First-principles data

LaCu$_2$Si$_2$ (I4/mmm), (100) face, 6.2 Å thin film by PBE => work function 3.7 eV
MgCuZnO$_3$ (P3m1), (11$\bar{2}$0) face, 9.6 Å thin film by r²SCAN => work function 5.0 eV
epsilon-Ti$_2$N, (001) face, 6.0 Å thin film by LDA => work function 3.4 eV
beta-tin-type InSb, (100) face, 14.5 Å thin film by PBE => work function 4.1 eV; vs measured: InSb (zinc blende, F-43m): work function = 4.77 eV